{"compound": "thermal ALD of Ru on Ru(10-11) using Ru(acac)3 and HCOOH", "system": "doses: 10 Pa for 2 s then 100 Pa for 10 s, with 5 s purges, acac: acetylacetonate", "method": "a mean-field microkinetic model on r2SCAN+rVV10//rev-vdW-DF2 (worse than guessing on published processes)", "remark": "this model missed its lab check; the precursor already loosens a ligand as it lands; the model has no sink for the precursor's carbon, so any that stays limits growth; no growth of Ru, with solid C favoured; that may be false, as this functional puts deposition too far uphill", "net Ru growth per cycle (100 °C) [atoms/nm²]": 0.00, "net Ru growth per cycle (200 °C) [atoms/nm²]": 0.00}